r²SCAN run on LaY3O6 in C2 finished: rms displacement at 298 K (La, a) = 0.066 Å, rms displacement at 298 K (La, b) = 0.067 Å, rms displacement at 298 K (La, c) = 0.067 Å, rms displacement at 298 K (Y, a) = 0.066 Å, rms displacement at 298 K (Y, b) = 0.065 Å, rms displacement at 298 K (Y, c) = 0.066 Å
HSE run on CdSc2Se4 in Fd-3m finished: electronic permittivity = 6.94, refractive index = 2.63, birefringence = 0.000, reflectance below the gap = 0.202, electronic polarisability = 28.1 Å³ per formula unit
r²SCAN run on CaBiVO5 in Pbca (remark: without LO-TO splitting) finished: highest zone-center phonon = 944 cm⁻¹
HSE06+SOC run on CaPtGe2 in Immm, electrons finished: Seebeck coefficient at 300 K (doping 1e+18 per cm³) = -3 μV/K, Seebeck coefficient at 300 K (doping 1e+19 per cm³) = -3 μV/K, Seebeck coefficient at 300 K (doping 1e+20 per cm³) = -3 μV/K, Seebeck coefficient at 300 K (doping 1e+21 per cm³) = -1 μV/K
r²SCAN+SOC run on ZnInAsTe in R3m, positive charge carriers (holes) (remark: The undoped crystal's own electrons and holes change the coefficient by 10 μV/K or more up to 10¹⁸ per cm³ at 600 K and up to 10¹⁹ at 900 K, and the second set's often at heavier doping and lower temperature too. Those values hang on the gap, and on giving electrons and holes the same relaxation time. r2SCAN usually makes a gap too narrow. HSE06 gives these bands a gap of 0.81 eV) finished: Seebeck coefficient at 900 K (doping 1e+18 per cm³) = 22 μV/K, Seebeck coefficient at 900 K (doping 1e+19 per cm³) = 398 μV/K, Seebeck coefficient at 900 K (doping 1e+20 per cm³) = 232 μV/K, Seebeck coefficient at 900 K (doping 1e+21 per cm³) = 97 μV/K
r²SCAN+U and HSE06 run on InCrO3 in Pnma finished: strongest infrared line = 456 cm-1, strongest infrared line's intensity = 743 km/mol, total infrared intensity = 4081 km/mol, highest polar longitudinal frequency = 736 cm-1
r²SCAN run on CaPdTe in P6_3/mmc, at 300 K finished: frequency below which heat is carried in 100 nm grains (50%) = 43 cm-1, frequency below which heat is carried in 100 nm grains (90%) = 132 cm-1
r²SCAN and r²SCAN+rVV10 run on RhSeF in P3m1 finished: highest polar longitudinal frequency = 365 cm-1
HSE06+SOC run on BaAu2SnSeS3 in P1 finished: undoped conductivity over relaxation time (best conducting, 900 K) = 0.00068 ×10¹⁸ per Ω m s, undoped conductivity over relaxation time (second, 900 K) = 0.00050 ×10¹⁸ per Ω m s, undoped conductivity over relaxation time (third, 900 K) = 0.00049 ×10¹⁸ per Ω m s
r²SCAN run on CsCl-type NiGa finished: mean linear thermal expansion at 300 K = 17.4 ppm/K, mean linear thermal expansion from 300 to 1000 K = 18.1 ppm/K, fully quasi harmonic thermal expansion at 300 K = 19.9 ppm/K, electrons part of thermal expansion = 0.1 ppm/K, mean Gruneisen parameter at 300 K = 2.70, thermal pressure at 300 K = 9.0 MPa/K; vs experiment: linear thermal expansion coefficient 15.7 10⁻⁶/K (293 K, provisional recommended values)
r²SCAN+rVV10 and r²SCAN run on Hg3H2As2O8 in C2/c finished: mean longitudinal polar phonon = 41 meV
r²SCAN+U run on MnCrAsO6 in P42nm finished: rms displacement along one axis at 298 K (Mn) = 0.049 Å, rms displacement along one axis at 298 K (Cr) = 0.050 Å, rms displacement along one axis at 298 K (As) = 0.048 Å, rms displacement along one axis at 298 K (O) = 0.065 Å